First-principles data

| Crystal | Case | Method | Remark | net spin moment of the cell at charge -1 [μ_B] | R_min(C-C) across the vacancy (charge -1) [Å] | Largest atomic Hirshfeld spin population, on C, charge state -1 [μ_B] |
|---|---|---|---|---|---|---|
| Si vacancy near the SiO₂/4H-SiC(112̄0) interface | 3.8 Å past interface 1 into 4H-SiC, position bonded to 4 carbon atoms | DFT-HSE06 | one site in one model | 3 | 3.32 | 0.49 |